First-principles data

Crystal; Symmetry; Case; Functional; Remark; Result
a free-standing (112) film of 8 cation layers cut from tetragonal (P42/nmc) HfO2; -; indexed on a 3.6 × 3.6 × 5.2 Å cell, with 3 H2O taken up on each face per 36 Å² cell; r2SCAN+rVV10; "not checked against measurements; the bare film is only metastable; it may have no barrier to the lower form; some molecules are loosely bound and turn easily; sensitive to the arrangement of H; only metastable"; ionisation energy change ΔIE from the bare film (bulk band-edge reference, two-face average) 0.02 eV
bare In0.5Ga0.5As(110); -; etch step COF2(g) → COF (on 1 As) + F (on 1 In) (COF2 breaking its C-F bond), 1.46 nm² cell; r2SCAN+rVV10; the alloy is an ordered stand-in; shift in the cell's outward dipole moment in the adsorbed-product state, referenced to the surface before the step -0.27 e Å
hexagonal lanthanum(III) oxide; P-3m1; (Ge(La)–Y(La)) defect complex, charge 0, spin 1/2, about Cs symmetry, nucleus: La with 7 O at 2.37 to 2.83 Å, 3.87 Å from the atom with the most spin, mean of 2 alike; DD-PBE0 on HSE06 geometries; "this charge is never the stable one; the isotropic part lacks core polarization"; "isotropic hyperfine constant a_iso of ¹³⁹La 7.92 MHz; anisotropic ¹³⁹La hyperfine coupling constant b (A∥ = a + 2b) 1.17 MHz"
(101)-oriented α-cristobalite SiO2 with a single-silanol surface concentration of 4.9 × 10¹⁴ cm⁻²; -; "Cl atom (in C6H18ClInSbSi2; bonded to In; accepting an H bond from O) of the adsorbed product of the step O-InCl2* + Sb(SiMe3)3 → O-InCl(Sb(SiMe3)2)* + SiMe3Cl (earlier: InCl3 monomer binds at O-H and loses Cl as HCl), coverage 0.61 per nm²"; HSE06 ΔSCF on r2SCAN+rVV10 geometries; "its lab check passed, but had no case like this; the product may have lower forms; less sure, as electrons probably drifted into a level that the hole pulls down"; BE(Cl 2p3/2) relative to E_vac of the surface prior to adsorption (single-line experimental calibration) 204.38 eV
interstitial Al in amorphous La2Hf2O7; -; mean over cells' lowest sites; r2SCAN+rVV10 on r2SCAN geometries; "not checked against measurements; a learned potential made the glass; charge or spin leaves the guest in some cells; a charge between them is left out, as it didn't stay on the guest"; transition level ε(3+/1+) measured from the VBM 3.55 eV
reaction Ni(EtCp)2(g) + 2 SiH3CH3(g) → NiSi2(s) + 2 cyclo[C(CHCH3)CHCHCHCH](g) + 3 H2(g) + 2 CH4(g); -; -; ωB97M-V with measured sublimation enthalpies and rev-vdW-DF2's formation energy of the solid; this method missed its lab check; ΔrH(298 K) -0.14 eV
amorphous oxide of In and Ga in the atomic ratio 3:1; -; "O atom (bonded to 2 In and 1 Ga; 3.90 Å from the defect) at interstitial H (charge -1; as a hydroxyl; nearest metals In at 2.3 Å, In at 2.4 Å, In at 2.7 Å, In at 2.9 Å and In at 2.9 Å)"; HSE06 on r2SCAN geometries; "such values missed their lab check; a learned potential made the glass; metals trap two of the electrons, and in HSE06 such forms are almost never as stable as charge +1"; ¹⁷O QCC (C_Q) 4.78 MHz
Si(110), with one H on each top Si atom; -; etch step (*Si)(*SiH)2Si• + CF3I(g) → (*Si)(*SiH)2SiI + CF3(g) (the dangling bond taking I from CF3I), 1.25 nm² cell; r2SCAN+rVV10; "the saddle may be that of another motion; so low a frequency is only rough"; transition-state imaginary frequency ν‡ (lower limit) 18 cm^-1
amorphous In-Ga-Zn-O (In:Ga:Zn = 2:1:3); -; "In atom (with a share of the trapped electrons; neighbours O at 2.20, 2.22, 2.23 and 2.48 Å; nearest metal Ga at 2.67 Å; 2.86 Å from the defect) at interstitial H (charge -1; as a hydroxyl; nearest metals In at 2.5 Å, In at 2.5 Å, Zn at 2.9 Å, In at 2.9 Å and Zn at 3.0 Å)"; DFT (r2SCAN); "not checked against measurements; a learned potential made the glass; metals trap two of the electrons, and in HSE06 such forms are almost never as stable as charge +1; includes a lasting rearrangement of the glass; without the cell's charged background, about 0.2 eV higher per unit of positive charge; with the core hole its sign may differ"; "In 1s binding energy shift in the initial-state approximation, relative to the In mean in the pristine film 0.49 eV; initial-state ΔBE(In 1s) vs. the same atom without the defect 0.26 eV"
C54 TiSi2(001)/N-terminated TiN(111) coincidence interface containing interstitial O; -; one solute atom per 1.38 nm², matched at 7:19 surface cells, rotated by 4.2°, TiN strained by -3.1% and -3.6%, with a the shortest axis and c the longest; DFT (r2SCAN); "this method missed its lab check; an idealized interface, with no sites tried inside the TiN; may depend strongly on the coverage; the fracture surfaces are metastable; the host has moments that may be an artifact; the conductor would break within itself first"; "solute-induced change in the work of separation per solute atom in the Rice-Wang model, solute on the TiN side after fracture (negative = embrittling) 3.35 eV; change in work of separation per unit area, solute on the TiN fracture surface 0.39 J m-2"
bare tetragonal SrTiO3(001), TiO2-ended; -; ordered monolayer of the carboxylic acid C11H5F17O2 (R-COOH → RCOO* + H*, R = 1H,1H,2H,2H-perfluorodecyl, H* on a surface anion), 2.2 molecules per nm², 2 per cell; optB88-vdW on rev-vdW-DF2 geometries; "this kind of calculation missed its lab check; such changes were mostly too negative"; work function change upon coating (vacuum level shift, no band bending) -0.27 eV
Si₂Ge≡Ge• centre near the SiO2/relaxed Si0.5Ge0.5(001) interface; -; 0.9 Å into the Si0.5Ge0.5 from interface 1, total charge 0, reaction: Ge• + H2S → Ge-SH + H; HISS + transition-state theory with a kT/h prefactor; "one path at one site in one model; the released atom ends up bonded, not free; r2SCAN's zero-point terms may not suit the hybrids; not checked against measurements"; "decadic logarithm of the forward rate constant in 1/s, corrected for zero-point energy, at 125 °C 2.2; decadic logarithm of the forward rate constant in 1/s, corrected for zero-point energy, at 400 °C 6.8; log10 of the ZPE-corrected reverse rate constant in s⁻¹ at 125 °C 6.4; log10 of the ZPE-corrected reverse rate constant in s⁻¹ at 400 °C 9.3"
β-Si3N4(0001) with NH2 and NH coverages of 6.0 and 6.0 nm⁻²; -; band of the antisymmetric N-H stretch of hydrogen-bonded NH2 bonded to Ru and Si (one mode per cell) at the reacting site after the step Ru(dmbd)(CO)3 → Ru(dmbd)(CO)2* + CO (dmbd = 2,3-dimethylbutadiene), 1.5 nm² cell; r2SCAN+rVV10; "such values missed their lab check in r2SCAN+rVV10; the product may have lower forms"; "harmonic normal-mode frequency 3481 cm^-1; harmonic wavenumber with deuterium substituted for hydrogen 2553 cm^-1"
hydroxylated (0001) surface of α-Al2O3 at a bridging OH coverage of 15.3 nm⁻²; -; band of the O-H stretch of OH bonded to two Al (one mode per cell) at the reacting site after the step O-H* + RuCp2 → O-Ru(C5H5)* + CpH, 1.4 nm² cell; rev-vdW-DF2; the product may have lower forms; average length of the stretching bonds 0.972 angstrom
polar orthorhombic (Pca21) Hf0.5Zr0.5O2 with Y on 6.25% of the cation sites and P on 6.25% of the cation sites; -; stress-free, one quasi-random Hf14Zr14Y2P2O64 cell; DFT (LDA); -; "tr(ε^S)/3 (static, relative) 23.3; ε11^S (static, a = long axis) 20.1; εb at fixed strain (static) 23.8; low-frequency dielectric constant along [001], the polar axis, at constant strain 25.9"
amorphous oxide of In and Ga in the atomic ratio 1:2; -; O atom (bonded to 1 In and 3 Ga at 1.84 to 2.38 Å), defect-free, quenched sample 8; LAK on r2SCAN geometries; "such values missed their lab check; a learned potential made the glass"; ¹⁷O QCC (C_Q) 2.93 MHz
lead zirconium oxide; Pbam; point defect Li(Pb), on the 4g site with 4 O neighbours at a mean 2.50 Å; DFT (r2SCAN); -; "net atomic charge of Li from Bader analysis, defect charge state +1 0.91 e; net atomic charge of Li from Bader analysis, defect charge state -1 0.91 e"
Ga_Hf near the a-HfO2/a-InGaZn4O7 interface; -; 6.0 Å into the amorphous HfO2 from interface 2, at a site bonded to 6 O; hybrid DFT (HSE06); "one site in one model; shallow levels aren't counted"; "stable charge state q at EF = EV (amorphous InGaZn4O7) 2 e; equilibrium defect charge in the n-type limit, EF = EC of amorphous InGaZn4O7 -1 e"
amorphous In-Ga-Zn-O (In:Ga:Zn = 3:1:1); -; "Ga atom (bonded to 4 O; 3.54 Å from the defect) at an O vacancy holding one H (charge -1; as H on metal; the missing O was bonded to 2 In and 2 Zn; nearest metals Zn at 1.7 Å, Zn at 1.9 Å, In at 2.4 Å, Zn at 2.5 Å and Ga at 3.2 Å)"; LAK on r2SCAN geometries; "such values missed their lab check; a learned potential made the glass; it may ionize in a larger cell; metals trap two of the electrons, and in HSE06 such forms are almost never as stable as charge +1; includes a lasting rearrangement of the glass"; ⁷¹Ga C_Q -22.6 MHz
dinickel silicide; Pnma; Ar at a vacancy trap on the Si sublattice; PBEsol on rescaled r2SCAN geometries; "not checked against measurements; the whole cell distorts with the interstitial, so it may depend much on the cell's size; the small cell strains the interstitial, raising its energy"; "common logarithm of the vacancy content per matrix atom that puts half of the Ar in Ar–vacancy complexes at 100 °C -69.2; common logarithm of the vacancy content per matrix atom that puts half of the Ar in Ar–vacancy complexes at 400 °C -38.5; common logarithm of the vacancy content per matrix atom that puts half of the Ar in Ar–vacancy complexes at 800 °C -24.2"
amorphous In-Ga-Zn-O (In:Ga:Zn = 2:3:1); -; "O atom (bonded to 2 Ga; 2.65 Å from the defect) at interstitial H (charge -1; as H on metal; nearest metals Ga at 1.6 Å, In at 2.0 Å, Zn at 3.0 Å, Ga at 3.1 Å and In at 3.5 Å)"; LAK on r2SCAN geometries; "such values missed their lab check; a learned potential made the glass; usually not the lowest form at this charge; includes a lasting rearrangement of the glass; the sign means little, as η is near 1"; ¹⁷O QCC (C_Q) 4.38 MHz
reaction Rh(CH2CHCHCH2)(Cp)* + O* → Rh(cyclo[CCHCHCHCH])(CH2CHCHCH2)* + OH* on Rh(100); -; -; RPBE//rev-vdW-DF2; "this method puts whole depositions too far uphill; an adsorbate's ring lies on the surface, and has nearly left its metal"; reaction energy with each species adsorbed separately -0.97 eV
rhodium monosilicide; Pnma; point defect Cl(i), most stable site, Cl taken from Cl2 gas; PBEsol on rescaled r2SCAN geometries; not checked against measurements; "solution energy without ZPE correction 4.90 eV; ΔE_sol (with r2SCAN ZPE correction) 4.94 eV"
amorphous In-Ga-Zn-O (In:Ga:Zn = 5:1:3); -; "O atom (bonded to 3 In and 1 Zn; 3.19 Å from the defect) at an O vacancy with one H 3.7 Å away (charge +1; as H on metal; the missing O was bonded to 3 In and 1 Zn; the metals nearest to the vacant site are Zn at 1.6 Å, In at 2.1 Å, In at 2.6 Å, Zn at 3.0 Å and In at 3.0 Å)"; HSE06 on r2SCAN geometries; "such values missed their lab check; a learned potential made the glass"; ¹⁷O QCC (C_Q) 1.92 MHz